Formula, Space group, System, Method, Remark, Result
IrBe, P-6m2, (11-23) surface, r2SCAN, -, surface energy 2.78 J/m2
divanadium pentoxide, #59, -, "a calculation of effective masses (r2SCAN on HSE06's structure, without spin-orbit coupling)", -, "electron mass in the lightest direction 2.07 mₑ; electron mass in the heaviest direction 31.51 mₑ; density-of-states mass of the electrons 4.88 mₑ; electrons' distance to the next band at their edge 0.19 eV; electrons' least distance to the next band, among the states near their edge 0.00 eV; distance from the electrons' edge to the other spin's 0.00 eV"
Cs2ZnPb intermetallic, #84, -, Boltzmann equation in r2SCAN, -, "mean width of the phonons, as a share of their frequency, at 300 K by the Boltzmann equation in r2SCAN 12.90 %"
CsTiMoO4(AsO4), #143, -, r2SCAN, -, density 3.74 g/cm³; energy above competing phases 12 meV/atom; cohesive energy 5.30 eV/atom
NiFe2PdO6 (nickel iron palladium oxide), #146, (10-17) surface plane, r2SCAN+U, -, surface energy 1.48 J/m2
Na3HTe, #194, -, HSE06, -, calculated least direct gap 3.45 eV
Li2MgTi4Pt4In4, #111, -, r2SCAN, -, net magnetic moment 0.00 μB/atom
Mg16Ni21O40 (magnesium nickel oxide), #12, temperature: 300, Boltzmann equation in r2SCAN+U, without scattering by spins, mean lattice thermal conductivity in r2SCAN+U at 300 K 12.01 W/(m K)
Cs4Hg3Zn3Ge2Se12, C2/c, -, r2SCAN, -, shear modulus 12 GPa; Young's modulus 31 GPa
NbSI2, P1, -, r2SCAN+D4, -, exfoliation energy 11.8 meV/Å²
zinc fluorogermanate, #225, -, HSE06, -, calculated least direct gap 6.90 eV; calculated band gap with spin-orbit coupling 6.89 eV
C14 HfOs2, -, -, r2SCAN, -, volume 16.5 Å³/atom
NaGaTe2 (sodium gallium telluride), #36, -, r2SCAN, -, shear modulus 10 GPa; Young's modulus 26 GPa
AlGe2Si2As, P3m1, -, r2SCAN+rVV10, -, volume 21.7 Å³/atom
AgBiTe3 (silver bismuth telluride), #166, -, r2SCAN+D4, -, shear modulus 17 GPa; Young's modulus 47 GPa
ZnBeO2 (zinc beryllium oxide), #115, -, r2SCAN, -, net magnetic moment 0.00 μB/atom